DFT results

## Al$_2$S$_4$Sn (I422)
r2SCAN meta-GGA results
r2SCAN-calculated ε$_{inf}$: 7.13

## ZnAl2GeP4 (I-4)
r2SCAN meta-GGA results
enthalpy of formation: -0.50 eV/atom

## RhSrZn (P4/nmm)
r²SCAN+rVV10 results
compression modulus: 51 GPa

## Co$_6$FeGe$_3$(001) surface (P2$_1$/m)
r2SCAN meta-GGA results
surface energy γ: 1.34 J m-2

## InLiTe$_2$ (P$\bar{4}$m2)
HSE06 hybrid DFT results
calculated electronic band gap: 1.69 eV
lab value: InLiTe2 (tetragonal, I-42d): band gap = 1.5 eV (direct)

## Bi$_3$Cl$_4$MoNbO$_8$ (P2$_1$/m)
r²SCAN+rVV10 results
mean atomic volume: 17.1 Å3/atom

## Ga11AlO18 (Cm), (40-1) surface
r²SCAN+rVV10 results
surface energy γ: 1.35 J m-2

## CaTiF5 (C2/c), (100) surface
r²SCAN+U+rVV10 results
surface energy γ: 0.62 J m-2

## ClNbS$_3$Se$_2$W$_2$ (R3m)
r²SCAN+rVV10 results
calculated electronic band gap: 0.88 eV

## In8AlAs9 (I-4m2), (100) surface
r²SCAN+rVV10 results
surface energy γ: 0.69 J m-2

## NiSbSi$_4$TeZr$_2$ (P4mm)
r2SCAN meta-GGA results
G: 49 GPa
modulus of elasticity: 113 GPa

## Co$_{27}$Mn$_{26}$Th (Pm$\bar{3}$m)
r2SCAN meta-GGA results
net spin moment: 2.06 μ_B/atom

## Tl2Ba5Mn5(SO4)12 (P1)
r²SCAN+U results
enthalpy of formation: -2.04 eV/atom

## 2H-S$_2$W (P6$_3$/mmc), scheme: MBD-FI, parts: layers
HSE06+TS (on r²SCAN+rVV10's structures) results
HSE06 exfoliation energy E$_{exf}$ with TS dispersion correction: 34.6 meV Å⁻²

## tetragonal BaO$_3$Ti
HSE06 hybrid DFT results
calculated electronic band gap: 3.31 eV
lab value: band gap = 3.3 eV (perovskite, approximate)

## LiZn2InTe4 (I-42m)
r²SCAN+rVV10 results
mean atomic volume: 30.1 Å3/atom

## NaPt (P4/mmm)
r2SCAN meta-GGA results
G: 37 GPa
modulus of elasticity: 98 GPa

## Au$_3$CoPb$_4$Y$_4$ (P$\bar{4}$3m)
r2SCAN meta-GGA results
compression modulus: 78 GPa

## MoB2O4 (I-42d)
r²SCAN+U results
G: 97 GPa
modulus of elasticity: 248 GPa

## AsGe$_2$KO$_{12}$Sr$_2$Y$_2$ (Ibca)
HSE06 hybrid DFT results
calculated direct band gap: 4.66 eV
calculated band gap with SOC: 4.66 eV
D$_{calc}$: 4.68 g cm⁻³
energy above the lowest-energy combination of other phases: 37 meV atom⁻¹

## CuIn$_{36}$NaNi$_{17}$Sn$_5$(010) surface (P1)
r2SCAN meta-GGA results
E$_{ad}$ (intact CO$_2$, r2SCAN): -0.51 eV

## AlMoO$_6$Ta (P2$_1$/c)
r²SCAN+rVV10 results
G: 117 GPa
modulus of elasticity: 300 GPa

## Li3Ag2AuGa6O12 (P-31m)
r2SCAN meta-GGA results
G: 62 GPa
modulus of elasticity: 163 GPa

## TeZn (Pa$\bar{3}$)
the study of doping limits (r²SCAN+rVV10, against HSE06's band edges) results
p-type doping limit above the VBM: -0.58 eV
n-type pinning energy below the CBM: -0.01 eV

## Cs2GeSe3 (C2/m)
HSE06 hybrid DFT results
net spin moment: 0.00 μ_B/atom

## AsP$_3$Zr$_5$ (Cm)
r2SCAN meta-GGA results
G: 53 GPa
modulus of elasticity: 135 GPa

## Ba2ZrSe2S2 (Pbam)
r2SCAN meta-GGA results
net spin moment: 0.00 μ_B/atom

## hexagonal AuN4PdRe2 (P-6m2)
r2SCAN meta-GGA results
mean atomic volume: 11.4 Å3/atom

## Sr3Sc2O5Te (P4/mmm)
HSE06 hybrid DFT results
calculated direct band gap: 3.42 eV
calculated band gap with SOC: 3.15 eV

## As$_2$O$_6$Pb (P2$_1$/m)
r2SCAN meta-GGA results
D$_{calc}$: 6.35 g cm⁻³
energy above the lowest-energy combination of other phases: 72 meV atom⁻¹
cohesion energy: 4.17 eV/atom
lab value: As2O6Pb (P-31m): density = 6.42 g/cm³ (288 K, specific gravity 15/15 C, crystalline salt)

## KSc18Te21 (P-62m)
r²SCAN+rVV10 results
mean atomic volume: 28.4 Å3/atom

## CsRb2K(TeO3)2 (P-3)
r²SCAN+rVV10 results
mean atomic volume: 21.9 Å3/atom